Simulation summary

Mg3Au2Ag (space group P4/mmm), on the lattice of Mg3Ir2Ag
functional: HSE
theoretical band gap Eg: 0.00 eV

MgCdSnS3 (space group P3m1), +1% biaxial strain in the (11-20) plane
functional: HSE
theoretical band gap Eg: 1.25 eV

MgLaCu2 (space group Fm-3m), +1.2% biaxial strain in the (111) plane
functional: r²SCAN-L
theoretical band gap Eg: 0.00 eV

Ti3S (space group R-3c)
functional: vdW-DF2
theoretical band gap Eg: 0.00 eV
expt.: Ti3S (phase not stated): band gap = 0 eV (metallic, no gap)

HfSi₄Ti (space group C2/m)
functional: SG4
theoretical band gap Eg: 0.00 eV

Fe₄Hf₃Ni₂Ti₃ (space group I4/mmm)
functional: HSE
theoretical band gap Eg: 0.00 eV

Cs₃La₃S₅Te (space group Cm)
functional: r²SCAN
theoretical band gap Eg: 2.80 eV

CdH₆IrNa (space group F4̄3m), at 7.5 GPa
functional: HISS+SOC
theoretical band gap Eg: 5.02 eV